| formula | case | theory | remark | soft-mode fraction of the ionic dielectric tensor component ε_ion,bb | Δε_soft/ε_ion along c |
|---|---|---|---|---|---|
| perovskite BaTiO3 | (111) film at 0% biaxial strain, space group R3m, pseudocubic axes a ≤ b ≤ c | LDA | the same calculation in r2SCAN+rVV10 missed its lab check; functionals give different space groups; the cell is polar, so this may be a frozen ferroelectric's response; r2SCAN+rVV10 missed a lab check of how strain shifts anatase's soft mode | 0.15 | 0.15 |
| perovskite-type KNbO3 | fully optimized at 0 GPa, space group R3m, pseudocubic axes chosen so that a ≤ b ≤ c | r2SCAN+rVV10 | this method missed its lab check; the cell is polar, so this may be a frozen ferroelectric's response; one mode may be slightly unstable | 0.72 | 0.72 |